crystal; system; functional; Hirshfeld moment on Mo [μB]; M_tot [μB]
single Mo adatom on free-standing pristine monolayer 1H-MoS2 under 4% biaxial tensile strain; in the ground-state configuration; r2SCAN+rVV10; 0.00; 0